Calculations on CuAg$_3$Cd$_2$Ge$_2$Se$_4$Te$_4$ [P1, #1] with DFT (r2SCAN) yield a formation energy referenced to the C2 phases of Ag$_2$CdGeSe$_2$Te$_2$ and Cu$_2$CdGeSe$_2$Te$_2$ of 3.361 meV atom⁻¹.